compound & space group & theory & result \\
\hline
Zr-Pd-Al compound ZrPd$_3$Al$_2$ & P4/mmm & r2SCAN & NN Pd–Al separation 2.58 Å; NN Zr–Pd separation 2.97 Å \\
KNa$_2$Sn$_2$Cl$_7$ (potassium sodium tin chloride) & Imm2 & r2SCAN+rVV10 & NN Sn–Cl separation 2.57 Å; NN Na–Cl separation 2.78 Å; NN K–Cl separation 3.28 Å \\
Zn(H$_2$PO$_2$)$_2$·H$_2$O & P2$_1$/c & r2SCAN & NN H–O separation 0.98 Å; NN H–P separation 1.40 Å; NN P–O separation 1.51 Å; NN Zn–O separation 2.04 Å \\
Mg14ZrGa & Amm2 & r2SCAN & NN Mg–Ga separation 3.02 Å; distance between nearest magnesium atoms 3.04 Å; NN Zr–Ga separation 3.08 Å \\
La6Pt2Sn & Immm & r2SCAN & NN La–Pt separation 2.87 Å; NN La–Sn separation 3.28 Å \\
Ca-Mg-Al compound Ca$_3$Mg$_2$Al & P4/mmm & r2SCAN & NN Ca–Al separation 3.25 Å; NN Ca–Mg separation 3.42 Å \\
As$_2$SiSr & C2/c & r2SCAN+rVV10 & NN Si–As separation 2.33 Å; NN Sr–As separation 3.07 Å \\
K$_2$BiNpS$_4$ (potassium bismuth neptunium sulfide) & P2/m & r2SCAN+rVV10 & NN Np–S separation 2.83 Å; NN Bi–S separation 2.85 Å; NN K–S separation 3.17 Å \\
MgAlF$_6$ (magnesium aluminum fluoride) & Fm-3m & r2SCAN & NN Al–F separation 1.79 Å; NN Mg–F separation 1.96 Å \\
NbGa & I41/amd & r2SCAN & distance between nearest gallium atoms 2.43 Å; NN Nb–Ga separation 2.63 Å \\
C$_3$H$_3$N$_3$O$_2$ & P2$_1$/c & r2SCAN+rVV10 & NN H–N separation 1.05 Å; NN C–H separation 1.08 Å; NN O–N separation 1.23 Å; NN C–N separation 1.31 Å \\
BaGaUO$_5$ (barium gallium uranium oxide) & C2/c & r2SCAN+U & NN Ga–O separation 1.86 Å; NN U–O separation 2.11 Å; NN Ba–O separation 2.60 Å \\